{"formula": "Y3MnAlS7 (yttrium manganese aluminum sulfide)", "sg": "P63", "case": "(10-10) slab, terminated by half a plane of Mn over S, from the bulk band edges", "xc": "r2SCAN", "electron affinity [eV]": 3.19}
{"formula": "AgMg2InS4 (silver magnesium indium sulfide)", "sg": "I-42m", "case": "(001) slab, terminated by half a plane of AgIn over 2 S, from the bulk band edges", "xc": "HSE06", "electron affinity [eV]": 4.68}